Calculated properties

With DD-PBE0 on HSE06 geometries, we obtain for a defect pair of hafnium on the silicon site and tin on the silicon site in α-quartz O$_{2}$Si (charge +1, spin 1/2, about C1 symmetry, nucleus: O with 1 Sn at 2.01 Å and 1 Hf at 2.28 Å, with the most spin) an isotropic ¹⁷O hyperfine coupling a of -57.4 MHz, an axial ¹⁷O hyperfine coupling b (A∥ = a + 2b) of -138 MHz, a quadrupole coupling eQVzz/h of ¹⁷O of -14.5 MHz and a net spin on the atom (in its Voronoi cell) of 0.962 electrons.

With r²SCAN on HSE06 geometries, we obtain for C on Al's site next to F on O's site in α-Al2O3 (R-3c) (charge +1, spin 1/2, about C1 symmetry, nucleus: O with 1 C at 1.39 Å and 3 Al at 1.97 to 2.16 Å, 1.39 Å from the atom with the most spin) (remark: in a test radical the isotropic part was over 25% off the all-electron value) an isotropic ¹⁷O hyperfine coupling a of -22.5 MHz and an axial ¹⁷O hyperfine coupling b (A∥ = a + 2b) of -14.0 MHz.

With DD-PBE0 on HSE06 geometries, we obtain for a defect pair of barium on the hafnium site and tungsten on the hafnium site in m-HfO$_{2}$ (charge -1, spin 1/2, about C1 symmetry, nucleus: O with 1 W at 2.11 Å and 3 Hf at 2.17 to 2.36 Å, 2.11 Å from the atom with the most spin) an isotropic ¹⁷O hyperfine coupling a of -0.68 MHz, an axial ¹⁷O hyperfine coupling b (A∥ = a + 2b) of -7.02 MHz, a quadrupole coupling eQVzz/h of ¹⁷O of -1.75 MHz and a net spin on the atom (in its Voronoi cell) of 0.057 electrons.

Calculations on a defect pair of carbon on the oxygen site and magnesium on the zirconium site in monoclinic O$_{2}$Zr (P2$_{1}$/c, monoclinic) (charge -1, spin 1/2, on the O site with 3 Zr at a mean 2.09 Å, about C1 symmetry, nucleus: O with 1 C at 1.40 Å, 1 Mg at 2.05 Å and 2 Zr at 2.12 to 2.53 Å, 1.4 Å from the atom with the most spin) with hybrid DFT (HSE06) (remark: this charge is never the stable one) yield an isotropic ¹⁷O hyperfine coupling a of -15.2 MHz, an axial ¹⁷O hyperfine coupling b (A∥ = a + 2b) of -22.8 MHz, a quadrupole coupling eQVzz/h of ¹⁷O of -6.33 MHz, a field-gradient asymmetry η of 0.09, a net spin on the atom (in its Voronoi cell) of 0.133 electrons and a net s spin on the atom (in its PAW sphere) of 0.002 electrons.

Calculations on cobalt on the lanthanum site in hexagonal La$_{2}$O$_{3}$ (P-3m1, trigonal) (charge +1, spin 5/2, about C3v symmetry, nucleus: O with 1 Co at 1.79 Å and 3 La at 2.62 to 2.70 Å, 1.79 Å from the atom with the most spin, mean of 3 alike) with DD-PBE0 on HSE06 geometries yield an isotropic ¹⁷O hyperfine coupling a of -13.4 MHz, an axial ¹⁷O hyperfine coupling b (A∥ = a + 2b) of 2.28 MHz, a quadrupole coupling eQVzz/h of ¹⁷O of 2.20 MHz and a net spin on the atom (in its Voronoi cell) of 0.451 electrons.

Calculations on manganese on the yttrium site in cubic O$_{3}$Y$_{2}$ (charge -1, spin 5/2, on the Y site with 6 O at a mean 2.28 Å, about S6 symmetry, nucleus: O with 3 Y at 2.22 to 2.29 Å and 1 Mn at 2.30 Å, 2.3 Å from the atom with the most spin, mean of 6 alike) with r²SCAN on HSE06 geometries (remark: in a test radical the isotropic part was over 25% off the all-electron value) yield an isotropic ¹⁷O hyperfine coupling a of -6.84 MHz and an axial ¹⁷O hyperfine coupling b (A∥ = a + 2b) of -0.87 MHz.

With hybrid DFT (HSE06), we obtain for Re on Ti's site in rutile TiO2 (P42/mnm) (charge 0, spin 3/2, about D2h symmetry, nucleus: O with 3 Ti at 1.94 to 1.99 Å, 5.45 Å from the atom with the most spin, mean of 4 alike) an isotropic ¹⁷O hyperfine coupling a of -0.49 MHz, an axial ¹⁷O hyperfine coupling b (A∥ = a + 2b) of -0.05 MHz, a quadrupole coupling eQVzz/h of ¹⁷O of 1.64 MHz, a field-gradient asymmetry η of 0.85, a net spin on the atom (in its Voronoi cell) of 0.000 electrons and a net p spin on the atom (in its PAW sphere) of -0.001 electrons.

With hybrid DFT (HSE06), we obtain for a defect pair of lanthanum on the hafnium site and phosphorus on the silicon site in HfO$_{4}$Si (I4$_{1}$/amd, tetragonal) (charge +1, spin 1/2, about C2v symmetry, nucleus: O with 1 Si at 1.62 Å, 1 Hf at 2.20 Å and 1 La at 2.29 Å, 2.64 Å from the atom with the most spin, mean of 2 alike) an isotropic ¹⁷O hyperfine coupling a of -18.1 MHz, an axial ¹⁷O hyperfine coupling b (A∥ = a + 2b) of -27.5 MHz, a quadrupole coupling eQVzz/h of ¹⁷O of 4.08 MHz, a field-gradient asymmetry η of 0.30, a net spin on the atom (in its Voronoi cell) of 0.162 electrons and a net s spin on the atom (in its PAW sphere) of 0.003 electrons.

With r²SCAN on HSE06 geometries, we obtain for Au on Ga's site in beta-Ga2O3 (C2/m) (charge +1, spin 1/2, on the Ga site with 6 O at a mean 2.00 Å, about C1 symmetry, nucleus: O with 2 Ga at 1.87 to 2.00 Å and 1 Au at 2.00 Å, 2.0 Å from the atom with the most spin) (remark: in a test radical the isotropic part was over 25% off the all-electron value) an isotropic ¹⁷O hyperfine coupling a of -14.8 MHz and an axial ¹⁷O hyperfine coupling b (A∥ = a + 2b) of -5.84 MHz.

With DD-PBE0 on HSE06 geometries, we obtain for a defect pair of silver on the zinc site and a zinc monovacancy in wurtzite OZn (P6$_{3}$mc, hexagonal) (charge -2, spin 1/2, about Cs symmetry, nucleus: O with 4 Zn at 1.95 to 1.98 Å, 4.75 Å from the atom with the most spin, mean of 2 alike) (remark: rough, as it's sensitive to the k-mesh) an isotropic ¹⁷O hyperfine coupling a of -2.38 MHz and an axial ¹⁷O hyperfine coupling b (A∥ = a + 2b) of -1.47 MHz.

With DD-PBE0 on HSE06 geometries, we obtain for lanthanum on the zirconium site in zircon-type O$_{4}$SiZr (charge 0, spin 1/2, about C1 symmetry, nucleus: O with 1 Si at 1.66 Å and 2 Zr at 2.21 to 2.30 Å, 2.27 Å from the atom with the most spin) (remark: the defect's images may have set the spin's place) an isotropic ¹⁷O hyperfine coupling a of -52.9 MHz, an axial ¹⁷O hyperfine coupling b (A∥ = a + 2b) of -56.4 MHz and a net spin on the atom (in its Voronoi cell) of 0.338 electrons.

With DD-PBE0 on HSE06 geometries, we obtain for La on Zr's site next to La on Zr's site in HfZrO4 (Pc) (polar orthorhombic phase, Hf and Zr in alternate (001) planes, charge -1, spin 1/2, about C1 symmetry, nucleus: O with 2 Hf at 2.08 to 2.13 Å and 2 La at 2.30 to 2.39 Å, 4.59 Å from the atom with the most spin) (remark: this charge is never the stable one) an isotropic ¹⁷O hyperfine coupling a of -4.53 MHz, an axial ¹⁷O hyperfine coupling b (A∥ = a + 2b) of -3.35 MHz, a quadrupole coupling eQVzz/h of ¹⁷O of -1.96 MHz and a net spin on the atom (in its Voronoi cell) of 0.019 electrons.

With hybrid DFT (HSE06), we obtain for a defect pair of fluorine on the oxygen site and magnesium on the titanium site in antiferrodistortive O$_{3}$SrTi (charge 0, spin 1/2, on the O site with 4 Sr and 2 Ti at a mean 2.49 Å, about C1 symmetry, nucleus: O with 1 Ti at 1.84 Å, 1 Mg at 2.01 Å and 4 Sr at 2.72 to 2.85 Å, 2.78 Å from the atom with the most spin) (remark: this charge is never the stable one; some of the distortion may be the host's own) an isotropic ¹⁷O hyperfine coupling a of -9.43 MHz, an axial ¹⁷O hyperfine coupling b (A∥ = a + 2b) of -8.43 MHz, a quadrupole coupling eQVzz/h of ¹⁷O of -1.02 MHz, a field-gradient asymmetry η of 0.26, a net spin on the atom (in its Voronoi cell) of 0.048 electrons and a net s spin on the atom (in its PAW sphere) of 0.002 electrons.

With r²SCAN on HSE06 geometries, we obtain for Ag on In's site in bixbyite In2O3 (Ia-3) (charge -1, spin 1/2, on the In site with 6 O at a mean 2.19 Å, about C2 symmetry, nucleus: O with 1 Ag at 2.12 Å and 3 In at 2.15 to 2.20 Å, 2.12 Å from the atom with the most spin, mean of 2 alike) (remark: in a test radical the isotropic part was over 25% off the all-electron value) an isotropic ¹⁷O hyperfine coupling a of -64.0 MHz and an axial ¹⁷O hyperfine coupling b (A∥ = a + 2b) of -23.3 MHz.

With r²SCAN on HSE06 geometries, we obtain for a defect pair of sodium on the magnesium site and titanium on the magnesium site in rock salt MgO (charge -1, spin 1, about C2v symmetry, nucleus: O with 4 Mg at 2.01 to 2.10 Å, 1 Ti at 2.13 Å and 1 Na at 2.23 Å, 2.13 Å from the atom with the most spin, mean of 2 alike) (remark: in a test radical the isotropic part was over 25% off the all-electron value) an isotropic ¹⁷O hyperfine coupling a of -0.30 MHz and an axial ¹⁷O hyperfine coupling b (A∥ = a + 2b) of -2.18 MHz.